## Gd-substituted Pbca Hf0.25Zr0.75O2 (antipolar orthorhombic), Gd/(all cations) = 6.25%, compensating O vacancy site fraction = 1.56%, cell and ions relaxed to zero stress, single Zr23Hf7Gd2O63 SQS cell
r2SCAN+rVV10 results
remark: not checked against measurements
shortest edge of the pseudocubic cell: 5.042 Å
middle edge of the pseudocubic cell: 5.107 Å
longest edge of the pseudocubic cell: 5.268 Å

## monoclinic (P21/c) Hf0.5Zr0.5O2 with Zn on 3.12% of the cation sites and W on 3.12% of the cation sites, stress-free, one quasi-random Hf15Zr15ZnWO64 cell
DFT (r2SCAN) results
remark: not checked against measurements
shortest edge of the pseudocubic cell: 5.125 Å
middle edge of the pseudocubic cell: 5.191 Å
longest edge of the pseudocubic cell: 5.306 Å

## non-polar orthorhombic (Pbcn) HfO2 with Y on 6.25% of the cation sites and Nb on 6.25% of the cation sites, clamped to the polar phase's (001) plane at 0% biaxial strain, in its own lowest orientation, one quasi-random Hf28Y2Nb2O64 cell
DFT-PBEsol results
remark: not checked against measurements
shortest edge of the pseudocubic cell: 5.029 Å
middle edge of the pseudocubic cell: 5.236 Å
longest edge of the pseudocubic cell: 5.626 Å

## HfO2 in the monoclinic P21/c phase with La on 12.5% of the cation sites and charge-compensating O vacancies on 3.12% of the O sites, with layer-by-layer dopant filling of adjacent cation planes normal to the polar phase's a axis, Hf28La4O62 supercell, zero stress
DFT (LDA) results
remark: not checked against measurements
shortest edge of the pseudocubic cell: 5.129 Å
middle edge of the pseudocubic cell: 5.150 Å
longest edge of the pseudocubic cell: 5.283 Å

## Si/Sn-codoped ZrO2 in the antipolar Pbca phase, 6.25 cation% Si and 6.25 cation% Sn, cell and ions relaxed to zero stress, single Zr28Si2Sn2O64 SQS cell
DFT-PBEsol results
remark: not checked against measurements
shortest edge of the pseudocubic cell: 4.998 Å
middle edge of the pseudocubic cell: 5.072 Å
longest edge of the pseudocubic cell: 5.211 Å

## P21/c monoclinic ZrO2 with cation-site Sc (6.25%) and anion-site Cl (3.12%), cell and ions relaxed to zero stress, single Zr30Sc2O62Cl2 SQS cell
r2SCAN+rVV10 results
remark: not checked against measurements
shortest edge of the pseudocubic cell: 5.139 Å
middle edge of the pseudocubic cell: 5.254 Å
longest edge of the pseudocubic cell: 5.274 Å

## (Ba, Ta) co-doped monoclinic Hf0.5Zr0.5O2 (P21/c) with 3.12% Ba and 6.25% Ta on the cation sites, cell and ions relaxed to zero stress, single Zr15Hf14Ta2BaO64 SQS cell
r2SCAN+rVV10 results
remark: not checked against measurements
shortest edge of the pseudocubic cell: 5.122 Å
middle edge of the pseudocubic cell: 5.224 Å
longest edge of the pseudocubic cell: 5.273 Å

## monoclinic (P21/c) ZrO2 with Al on 3.12% of the cation sites and H on 1.56% of the anion sites, stress-free, one quasi-random Zr31AlO63H cell
DFT-PBEsol results
remark: not checked against measurements
shortest edge of the pseudocubic cell: 5.126 Å
middle edge of the pseudocubic cell: 5.191 Å
longest edge of the pseudocubic cell: 5.305 Å

## Ca-substituted Pbca HfO2 (antipolar orthorhombic), Ca/(all cations) = 6.25%, compensating O vacancy site fraction = 3.12%, coherent with the (001) plane of the polar phase at -2% biaxial strain, in its own most stable orientation, one SQS supercell (Hf30Ca2O62)
DFT (r2SCAN) results
remark: not checked against measurements
shortest edge of the pseudocubic cell: 4.933 Å
middle edge of the pseudocubic cell: 5.152 Å
longest edge of the pseudocubic cell: 5.261 Å

## polar orthorhombic Hf0.5Zr0.5O2 (space group Pca2₁), coherent with the (011) plane of the polar phase at -3% biaxial strain, in its own most stable orientation, one SQS supercell (Hf16Zr16O64)
DFT-PBEsol results
remark: not checked against measurements
shortest edge of the pseudocubic cell: 5.050 Å
middle edge of the pseudocubic cell: 5.050 Å
longest edge of the pseudocubic cell: 5.085 Å

## P21/c monoclinic HfO2 with 3.12% La and 3.12% Y cation-site substitution and 1.56% compensating O-site vacancies, cell and ions relaxed to zero stress, single Hf30LaYO63 SQS cell
DFT-PBEsol results
remark: not checked against measurements
shortest edge of the pseudocubic cell: 5.119 Å
middle edge of the pseudocubic cell: 5.201 Å
longest edge of the pseudocubic cell: 5.290 Å

## Er-doped polar orthorhombic Hf0.5Zr0.5O2 (Pca2₁) with Er on 6.25% of cation sites and charge-compensating vacancies on 1.56% of O sites, coherent with the (111) plane of the polar phase at 0% biaxial strain, in its own most stable orientation, one SQS supercell (Hf15Zr15Er2O63)
DFT (LDA) results
remark: not checked against measurements
shortest edge of the pseudocubic cell: 5.013 Å
middle edge of the pseudocubic cell: 5.047 Å
longest edge of the pseudocubic cell: 5.200 Å

## tetragonal Hf0.5Zr0.5O2:Y,Mo (P42/nmc, 12.5% Y and 6.25% Mo relative to all cations), cell and ions relaxed to zero stress, single Hf13Zr13Y4Mo2O64 SQS cell
DFT (LDA) results
remark: not checked against measurements; the tetragonal cell is distorted, and is tetragonal only on average
shortest edge of the pseudocubic cell: 5.048 Å
middle edge of the pseudocubic cell: 5.069 Å
longest edge of the pseudocubic cell: 5.132 Å